Simulation summary

Crystal  Case  Functional  Remark  Result
amorphous multicomponent oxide with In, Ga and Zn cations in a mole ratio of 2:3:1  O atom (neighbours Ga at 1.86 Å (which has 4 O), Ga at 1.87 Å (4 O), In at 2.20 Å (6 O)), non-defective cell, melt-quench realization 6, spectrum broadened by 1 eV, photon energies calibrated using the experimental ZnO peak  r2SCAN with a full core hole  not checked against measurements; a learned potential made the glass  O K-edge XAS cross section at the maximum of the sole peak 1.25 Mb
a-Ga-Zn-O (cation ratio Ga:Zn = 1:5)  O atom (of a hydroxyl; neighbours Zn at 1.95 Å (which has 4 O), Zn at 2.00 Å (4 O); H at 0.983 Å; 0.98 Å from the defect) at interstitial H (charge +1; as a hydroxyl; nearest metals Zn at 2.4 Å, Zn at 2.6 Å, Zn at 3.1 Å, Ga at 3.1 Å and Zn at 3.1 Å), smeared by 1 eV, energy axis anchored to the peak position measured for ZnO  r2SCAN with a full core hole  not checked against measurements; a learned potential made the glass  O K-edge XAS peak cross-section (1st of 2 peaks) 0.99 Mb; O K-edge absorption cross section at the 2nd of 2 peaks 1.53 Mb
a-In-Ga-O (cation ratio In:Ga = 2:1)  O atom (neighbours Ga at 1.85 Å (which has 4 O), In at 2.08 Å (4 O), In at 2.16 Å (6 O)), non-defective cell, melt-quench realization 6, spectrum broadened by 1 eV, photon energies calibrated using the experimental ZnO peak  r2SCAN with a full core hole  not checked against measurements; a learned potential made the glass  O K-edge XAS peak cross-section (1st of 3 peaks) 0.98 Mb; O K-edge absorption cross section at the 2nd of 3 peaks 0.95 Mb; O K-edge XANES peak cross-section (peak 3 of 3) 0.86 Mb
underdense amorphous InGaZnO₄ of density 5.24 g/cm³  O atom (neighbours Ga at 1.80 Å (which has 4 O), In at 2.06 Å (5 O), Zn at 2.19 Å (5 O)), non-defective cell, melt-quench realization 5, spectrum broadened by 1 eV, photon energies calibrated using the experimental ZnO peak  r2SCAN with a full core hole  not checked against measurements; a learned potential made the glass  O K-edge XAS peak cross-section (1st of 3 peaks) 1.01 Mb; O K-edge absorption cross section at the 2nd of 3 peaks 0.78 Mb; O K-edge XANES peak cross-section (peak 3 of 3) 0.50 Mb
amorphous multicomponent oxide with In, Ga and Zn cations in a mole ratio of 3:2:1  O atom (neighbours Ga at 1.85 Å (which has 4 O), In at 2.05 Å (5 O), In at 2.12 Å (6 O)), non-defective cell, melt-quench realization 4, spectrum broadened by 1 eV, photon energies calibrated using the experimental ZnO peak  LAK with a full core hole on r2SCAN geometries  not checked against measurements; a learned potential made the glass  O K-edge XAS peak cross-section (1st of 2 peaks) 0.89 Mb; O K-edge absorption cross section at the 2nd of 2 peaks 0.85 Mb
a-In-Zn-O (cation ratio In:Zn = 5:1)  O atom (neighbours Zn at 1.99 Å (which has 4 O), In at 2.10 Å (5 O), In at 2.20 Å (5 O), In at 2.38 Å (5 O); 3.97 Å from the defect) at an O vacancy (charge +2; the missing O was bonded to 4 In; nearest metals In at 2.2 Å, In at 2.2 Å, In at 2.4 Å, In at 2.4 Å and In at 3.0 Å), smeared by 1 eV, energy axis anchored to the peak position measured for ZnO  r2SCAN with half a core hole  not checked against measurements; a learned potential made the glass  O K-edge XAS peak cross-section (1st of 2 peaks) 1.21 Mb; O K-edge absorption cross section at the 2nd of 2 peaks 0.91 Mb
a-Ga-Zn-O (cation ratio Ga:Zn = 5:1)  O atom (neighbours Ga at 1.91 Å (which has 5 O), Ga at 1.92 Å (5 O), Zn at 2.02 Å (5 O); 2.94 Å from the defect) at an O vacancy (charge 0; the missing O was bonded to 2 Ga and 2 Zn; nearest metals Ga at 1.5 Å, Ga at 1.7 Å, Zn at 2.5 Å, Zn at 2.6 Å and Ga at 3.3 Å), smeared by 1 eV, energy axis anchored to the peak position measured for ZnO  r2SCAN with half a core hole  not checked against measurements; a learned potential made the glass  O K-edge XAS peak cross-section (1st of 3 peaks) 1.28 Mb; O K-edge absorption cross section at the 2nd of 3 peaks 0.76 Mb; O K-edge XANES peak cross-section (peak 3 of 3) 0.98 Mb
amorphous multicomponent oxide with In, Ga and Zn cations in a mole ratio of 1:1:2  O atom (neighbours Zn at 1.98 Å (which has 4 O), Zn at 1.99 Å (4 O), In at 2.18 Å (6 O), In at 2.18 Å (6 O)), non-defective cell, melt-quench realization 8, spectrum broadened by 1 eV, photon energies calibrated using the experimental ZnO peak  LAK with a full core hole on r2SCAN geometries  not checked against measurements; a learned potential made the glass  O K-edge XAS peak cross-section (1st of 2 peaks) 1.00 Mb; O K-edge absorption cross section at the 2nd of 2 peaks 0.79 Mb
a-Ga-Zn-O (cation ratio Ga:Zn = 1:1)  O atom (neighbours Ga at 1.83 Å (which has 4 O), Ga at 1.94 Å (5 O), Ga at 2.00 Å (5 O)), non-defective cell, melt-quench realization 1, spectrum broadened by 1 eV, photon energies calibrated using the experimental ZnO peak  r2SCAN with a full core hole  not checked against measurements; a learned potential made the glass  O K-edge XAS peak cross-section (1st of 3 peaks) 1.52 Mb; O K-edge absorption cross section at the 2nd of 3 peaks 0.79 Mb; O K-edge XANES peak cross-section (peak 3 of 3) 0.50 Mb
amorphous In-Zn oxide (In:Zn = 2:1)  O atom (of a hydroxyl; neighbours In at 2.25 Å (which has 6 O), In at 2.29 Å (6 O), In at 2.30 Å (6 O); H at 0.983 Å; 0.98 Å from the defect) at interstitial H (charge +1; as a hydroxyl; nearest metals Zn at 2.4 Å, In at 2.5 Å, In at 2.6 Å, In at 2.7 Å and Zn at 2.8 Å), 1 eV broadening, energy scale calibrated to ZnO's measured peak  r2SCAN with half a core hole  not checked against measurements; a learned potential made the glass  O K-edge XAS peak cross-section (1st of 3 peaks) 1.17 Mb; O K-edge absorption cross section at the 2nd of 3 peaks 1.26 Mb; O K-edge XANES peak cross-section (peak 3 of 3) 0.45 Mb
a-In-Ga-O (cation ratio In:Ga = 1:2)  O atom (neighbours Ga at 1.82 Å (which has 4 O), Ga at 1.87 Å (4 O), In at 2.14 Å (5 O)), non-defective cell, melt-quench realization 7, spectrum broadened by 1 eV, photon energies calibrated using the experimental ZnO peak  r2SCAN with half a core hole  not checked against measurements; a learned potential made the glass  O K-edge XAS peak cross-section (1st of 2 peaks) 1.11 Mb; O K-edge absorption cross section at the 2nd of 2 peaks 1.19 Mb
amorphous multicomponent oxide with In, Ga and Zn cations in a mole ratio of 2:1:3  O atom (neighbours Zn at 1.91 Å (which has 4 O), Zn at 1.91 Å (4 O), In at 2.02 Å (5 O)), non-defective cell, melt-quench realization 5, spectrum broadened by 1 eV, photon energies calibrated using the experimental ZnO peak  r2SCAN with a full core hole  not checked against measurements; a learned potential made the glass  O K-edge XAS peak cross-section (1st of 3 peaks) 0.96 Mb; O K-edge absorption cross section at the 2nd of 3 peaks 0.90 Mb; O K-edge XANES peak cross-section (peak 3 of 3) 0.47 Mb